First-principles data

With r2SCAN on HSE06 geometries, we obtain for the Mg_In-Mo_In associate in cubic In2O3 (charge +1, spin 1/2, on the In site with 6 O at a mean 2.18 Å and the In site with 6 O at a mean 2.19 Å, about C1 symmetry, nucleus: Mo with 6 O at 1.81 to 2.20 Å, part of the defect and with the most spin) (remark: transition-metal guests' couplings missed their lab check; the orbital term is left out, and may be large) a ⁹⁵Mo Fermi-contact hyperfine constant of 81.0 MHz and an anisotropic ⁹⁵Mo hyperfine constant b (A∥ = a + 2b) of 31.8 MHz. Calculations on a C atom (in C6H18N3Zr; bonded to 3 H and C; one of 2 alike) of the adsorbed product of the step N-Zr(NEtMe)3* + NH3 → N-Zr(NH2)(NEtMe)2* + HNEtMe (earlier: Zr(NEtMe)4 binds at N-H and loses NEtMe as HNEtMe) on β-Si3N4 (0001) with surface densities of 6.0 nm⁻² for NH2 and 6.0 nm⁻² for NH (adsorption density 0.67 nm⁻²) with r2SCAN ΔSCF on r2SCAN+rVV10 geometries (remark: not checked against measurements; the product may have lower forms) yield a C 1s chemical shift with respect to C bonded to 3 H and C in TEMAZ vapor of -1.43 eV, an initial-state part of the C 1s shift (relative to C bonded to 3 H and C in gaseous Zr(NEtMe)4) of -0.56 eV and a final-state (screening) part of the C 1s shift (relative to C bonded to 3 H and C in gaseous Zr(NEtMe)4) of -0.87 eV. With RPBE, we obtain for Ru diffusion along the Σ7 (321)[-111] symmetric tilt grain boundary in fcc Ir (remark: the same calculation in r2SCAN missed its lab check) a migration energy of the Ru–vacancy pair on Ir sites along [-111] of 1.36 eV and a migration energy of the Ru–vacancy pair on Ir sites along [1-45] of 1.39 eV. Calculations on C_i in NNb2 (P-31m, #162) (C kicks out one N and occupies its site, CH4 and H2 partial pressures of 1 bar each, neglecting compound formation) with r²SCAN (remark: not checked against measurements; the lowest interstitial has a host atom off its site, which may take a high barrier to reach; in the undisturbed crystal it would dissolve less, bind to vacancies more strongly and perhaps move faster; beyond the dilute limit, so only a formal value) yield a log₁₀ solubility of C (C/host atomic ratio) at 100 °C of 0.5, a log₁₀ solubility of C (C/host atomic ratio) at 400 °C of 2.7 and a log₁₀ solubility of C (C/host atomic ratio) at 800 °C of 4.0. With HSE06+D3(BJ)//r2SCAN+rVV10, we obtain for a single Ti adatom on clean MgO(100) (remark: the same calculation in r2SCAN+rVV10 missed its lab check on metal adatoms) an energy of adsorption from the free atom (negative for stable adsorption) of -1.774 eV. With harmonic transition-state theory on RPBE//rev-vdW-DF2, we obtain for the reaction SiH4* → SiH3* + H* on Si-terminated TaSi2(10-12) precovered with 11.8 Si per nm² (1.53 nm² cell) a log10 of the reverse reaction rate per site in s⁻¹ at unit coverages and 300 °C of -2.2 and a log10 of the reaction probability per incident gas molecule at 300 °C of -8.1. Calculations on Mn migration by the interstitial mechanism in IrSi (Pnma) (axes b < a < c) with r²SCAN yield a QTAIM charge of Mn in the ground-state configuration of 0.50 e, a Mn magnetic moment in the lowest-energy configuration of 2.57 μ_B, a ΔV_rel (ground state) of 14.7 Å^3, a closest Mn-Si contact in the lowest-energy structure of 2.26 Å and a closest Mn-Ir contact in the lowest-energy structure of 2.50 Å. With RPBE, we obtain for a single Hf adatom at a close-packed step of W(110) (remark: the same calculation in r2SCAN+rVV10 missed its lab check on barriers) an upper-terrace surface diffusion activation energy, hop mechanism of 0.502 eV, a ledge diffusion barrier, hopping at the foot of the step of 0.612 eV, a step-edge crossing barrier for a downward hop, referenced to the adatom at the upper edge of 1.630 eV, an Ehrlich-Schwoebel (ES) barrier, hopping mechanism, as descent saddle minus terrace saddle of 1.499 eV, an energy barrier for an adatom at the upper step edge to descend by exchange with a step-edge atom of 1.601 eV and an Ehrlich–Schwoebel barrier for exchange (step-descent saddle energy minus terrace saddle energy) of 1.470 eV. Calculations on the gas-phase ligand exchange Pt(CH3)3Cp + Al(CH3)3 → Pt(CH3)4 + Al(CH3)2Cp with transition-state theory with Eckart tunneling on ωB97M-V//ωB97X-D3(BJ) (remark: not checked against measurements) yield a log10 of the per-collision reaction probability at 100 °C in the high-pressure limit of -17.6, a log10 of the per-collision reaction probability at 200 °C in the high-pressure limit of -13.8, a log10 of the per-collision reaction probability at 300 °C in the high-pressure limit of -11.9 and a log10 of the per-collision reaction probability at 400 °C in the high-pressure limit of -11.0. With rev-vdW-DF2, we obtain for the reaction Al(C2H5)2(EtCp)* → Al(C2H5)(EtCp)* + C2H5* on Al-terminated Ni2Al3(10-11) (remark: this method missed its lab check; an adsorbate's ring lies on the surface, and has nearly left its metal) a forward activation barrier from the adsorbed reactant of 0.76 eV. With r2SCAN on r2SCAN+rVV10 geometries, we obtain for a surface O atom (bonded to 2 Hf, and to Si of the adsorbate; 0.7 Å below the adsorbate-free surface's top heavy atom; one of 2 alike) beside the adsorbed product of the step O-H* + Si2Cl6 → O-Si(SiCl3)Cl2* + HCl (SiCl3 = trichlorosilyl) on OH-terminated m-HfO2(001) (7.6 bridging OH nm⁻²) (adsorption density 0.95 nm⁻²) (remark: the product may have lower forms) a Bader charge on O in the ground state of -1.47 e, a final-state partial charge on O from Bader analysis, including the charge of the core hole of -0.88 e and a highest minus lowest initial-state O 1s core-level shift (CLS) among like atoms of 0.29 eV. With HSE, we obtain for Si_i in diamond cubic Si (Fd-3m, #227) (total magnetic moment 1 μB for q = +1 and 0 μB for q = 0, metastable configuration at q = +1) (remark: one charge is never the lowest (negative U); such values missed their lab check) a Franck–Condon energy EFC in final charge state +1, from the ground-state geometry of initial charge state 0 of 0.31 eV and a Franck–Condon energy EFC in final charge state 0, from the ground-state geometry of initial charge state +1 of 0.47 eV.